We ran the RPA on the bulk modulus (on r2SCAN's orbitals) on Y3CuO6 in P-1 and found that its RPA bulk modulus is 147 GPa.